PBEsol on HSE06 geometries run on Si, substitutional Mn dopant, charge -2, spin 5/2, about Td symmetry, nucleus: Mn with 4 Si at 2.43 to 2.44 Å, part of the defect and with the most spin finished: N↑ − N↓ in the atom's Voronoi cell = 3.789 electrons
r2SCAN on HSE06 geometries run on 4H-SiC [P63mc], Ge on Si's site next to a vacancy of C, 4H polytype, charge +1, spin 1/2, on the hexagonal site of Si and the quasi-cubic site of C, about Cs symmetry, nucleus: Si with 3 C at 1.84 to 1.89 Å, 3.27 Å from the atom with the most spin finished: N↑ − N↓ in the atom's Voronoi cell = 0.125 electrons